Computed values

r2SCAN molecular dynamics gives the recoil ejection of Si from the surface of amorphous SiO$_2$ slab bearing 1.4 free OH groups per square nanometer (Si atom 1.27 Å below the topmost atom, with 4 Si-O bonds to the surface, 23.43 eV recoil along the outward surface normal, 1.45 nm² cell, 0 K, single trajectory) (remark: a learned potential made the glass) an attractive force drawing Si back to the surface after 43.38 fs of 2.55 eV/Å, an attractive force drawing Si back to the surface after 55.38 fs of 1.50 eV/Å, an attractive force drawing Si back to the surface after 71.88 fs of 0.64 eV/Å and an attractive force drawing Si back to the surface after 88.38 fs of 0.27 eV/Å.